Task: estimate the HSE06 with spin–orbit coupling result for holes in Pb4Zr3TiO12 (I4mm).
Answer: thermopower at 600 K for a doping level of 1e+18 cm⁻³ 587 μV/K, thermopower at 600 K for a doping level of 1e+19 cm⁻³ 389 μV/K, thermopower at 600 K for a doping level of 1e+20 cm⁻³ 200 μV/K and thermopower at 600 K for a doping level of 1e+21 cm⁻³ 65 μV/K

Q: What does r²SCAN+rVV10 give for bismuth scandium sulfide (Bi3ScS6) (R-3) (for T = 300 K)?
A: The third-order force as a percentage of the second-order force for classical thermal displacements is 20, the four-phonon share of heat-carrying phonon scattering in per cent is 11 and the 100 × κ_C/(κ_P + κ_C) is 25.